Calculated properties

Task: estimate the DD-PBE0 result for N_O in a-InGaZnO4 (O site with d(O–Ga) = 1.91 Å and d(O–In) = 2.14, 2.26, 2.33 Å in the defect-free cell) (remark: a learned potential made the glass; not checked against measurements, and a related check on crystals missed; one site in one model).
Answer: transition level below conduction band (+1/-1) 1.57 eV and transition level above valence band (+1/-1) 1.86 eV